First-principles data

With HSE06 + one-dimensional multiphonon theory, we obtain for H at an interstitial site in monoclinic HfO2 (net magnetization 0 μB (q = +1), 1 μB (q = 0), metastable geometry for q = 0) (remark: one charge is never the lowest (negative U); from an extrapolated curve; near or past the s-wave limit, so it only shows fast capture; such values missed their lab check badly, and real capture can be far faster) an electron capture cross-section σ_n at room temperature via direct multiphonon emission, defect charge q = +1 before capture of 6.4e-14 cm², an electron capture cross-section σ_n at 150 K via direct multiphonon emission, defect charge q = +1 before capture of 4.9e-14 cm², an electron capture cross-section σ_n at 450 K via direct multiphonon emission, defect charge q = +1 before capture of 7.7e-14 cm², a nonradiative electron capture coefficient at room temperature, direct multiphonon emission, for a center initially in charge state +1 of 6e-07 cm³/s and an activation energy of the electron capture cross-section near 300 K, charge state +1 of 0.01 eV.